| Compound | Case | Theory | Remark | log10 of the net rate per site in s⁻¹ at 150 °C, for this reaction in the absence of competing ones | log10 of the net rate per site in s⁻¹ at 250 °C, for this reaction in the absence of competing ones | log10 of the net rate per site in s⁻¹ at 350 °C, for this reaction in the absence of competing ones |
|---|---|---|---|---|---|---|
| OH-terminated amorphous HfO2 (6.7 OH nm⁻²) | reaction [C6H6N]* + Hf(MeCp)2Me2 → Me* + [C6H6N]Hf(MeCp)2Me (Hf(MeCp)2Me2 = dimethylbis(methylcyclopentadienyl)hafnium) at a full inhibitor layer of aniline (bound by aniline + OH* → C6H6N* + H2O; 4.2 per nm²), 1.19 nm² supercell, gas pressure 10 Pa | transition-state theory on r²SCAN+rVV10 | not checked against measurements; a higher saddle may lie on the way; crowded by its periodic images; from a constrained structure, not a true saddle; one patch of a glass that a learned potential made; with estimated vibrations | -22.9 | -19.1 | -16.6 |
| clean cobalt (0001) surface | reaction Ru(EtCp)2 → C14H17Ru* + H* (by C-H scission; Ru(EtCp)2 = bis(ethylcyclopentadienyl)ruthenium) at a full inhibitor layer of aniline (bound by aniline → C6H6N* + ½ H2; 2.0 per nm²), less one molecule per cell,, 1.47 nm² supercell, gas pressure 10 Pa | transition-state theory on rev-vdW-DF2//r²SCAN+rVV10 | not checked against measurements; an unconfirmed saddle; assumes that the H is carried off; with estimated vibrations | 4.2 | 4.1 | 3.7 |
| clean copper (111) surface | reaction RuO4 → RuO3* + O* at a full inhibitor layer of hexafluoroacetylacetone (enol) (bound by Hhfac → C5HO2F6* + ½ H2; 2.7 per nm²), 1.48 nm² supercell, gas pressure 10 Pa | transition-state theory on rev-vdW-DF2//r²SCAN+rVV10 | not checked against measurements; an unconfirmed saddle; the inhibitors move aside, over an unknown barrier; the product can fall back, so it assumes a further step that takes 1 s; with estimated vibrations | -10.3 | -8.2 | -6.7 |
| clean ruthenium (0001) surface | reaction Ru(EtCp)(dmpd) → C14H19Ru* + H* (by C-H scission; Ru(EtCp)(dmpd) = (2,4-dimethylpentadienyl)(ethylcyclopentadienyl)ruthenium) at a full inhibitor layer of acetic acid (bound by AcOH → C2H3O2* + ½ H2; 7.6 per nm²), 1.57 nm² supercell, gas pressure 10 Pa | transition-state theory on optB88-vdW//r²SCAN+rVV10 | not checked against measurements; from a constrained structure, not a true saddle; the final products' energy is unknown; the inhibitors move aside, over an unknown barrier; with estimated vibrations | -38.9 | -31.7 | -26.8 |